DFT results

L12 Ni3Ge (Pm-3m), -4.5% biaxial strain in the (111) plane / LDA (remark: without LO-TO splitting) / highest Γ-point phonon frequency: 390 cm^-1
Nb4CN3 (Amm2) / PBEsol (remark: without LO-TO splitting) / highest Γ-point phonon frequency: 684 cm^-1
YZr$_{2}$Al$_{6}$ (P6/mmm) / PBEsol (remark: without LO-TO splitting) / highest Γ-point phonon frequency: 429 cm^-1
InCdVBr$_{6}$ (P312), at the lattice parameters of InMnVBr$_{6}$ / SevenNet-l3i5 (machine-learned potential) (remark: without LO-TO splitting) / highest Γ-point phonon frequency: 216 cm^-1
Cs$_{2}$SeI$_{4}$ (I4/mmm), biaxial ε$_{∥}$ = -3%, (001) plane / PBEsol (remark: without LO-TO splitting) / highest Γ-point phonon frequency: 156 cm^-1
Sr$_{2}$PdCu (R3m), biaxial ε$_{∥}$ = -1%, (11$\bar{2}$0) plane / r2SCAN (remark: without LO-TO splitting) / highest Γ-point phonon frequency: 195 cm^-1
Pt$_{3}$Pd$_{2}$ (P$\bar{3}$m1) / SevenNet-l3i5 (machine-learned potential) (remark: without LO-TO splitting) / highest Γ-point phonon frequency: 168 cm^-1
RbLi2BN2 (I4/mmm), on the lattice of KLi2BN2 / PBEsol (remark: without LO-TO splitting) / highest Γ-point phonon frequency: 1688 cm^-1
NbP2 (C2/m), +1% biaxial strain in the (001) plane, other dimensions held / PET-OMat-S (machine-learned potential) (remark: without LO-TO splitting) / highest Γ-point phonon frequency: 377 cm^-1
BaMgOPo (P6$_{3}$mc), biaxial ε$_{∥}$ = +3%, (0001) plane / r2SCAN (remark: without LO-TO splitting) / highest Γ-point phonon frequency: 632 cm^-1
ordered Cd$_{0.5}$Zn$_{0.5}$S$_{0.75}$Te$_{0.25}$ (R3m) / LDA (remark: without LO-TO splitting) / highest Γ-point phonon frequency: 338 cm^-1
ordered HgS$_{0.5}$Se$_{0.5}$ (P3m1) / Stillinger-Weber (force field) (remark: without LO-TO splitting) / highest Γ-point phonon frequency: 339 cm^-1
ordered Cd$_{0.5}$Hg$_{0.25}$Zn$_{0.25}$Te (P3m1), +2.25% shear, axes [0001] and [11$\bar{2}$0] / PET-OMAD-S (machine-learned potential) (remark: without LO-TO splitting) / highest Γ-point phonon frequency: 179 cm^-1
Ga$_{4}$N$_{3}$P (Pm), at the lattice parameters of Al$_{4}$N$_{3}$P / PET-MAD-S 1.6+D3(BJ) (machine-learned potential) (remark: without LO-TO splitting) / highest Γ-point phonon frequency: 706 cm^-1
YScCS (P63mc) / PBEsol (remark: without LO-TO splitting) / highest Γ-point phonon frequency: 568 cm^-1
Mg2PtZn3 (R-3m) / PBEsol (remark: without LO-TO splitting) / highest Γ-point phonon frequency: 299 cm^-1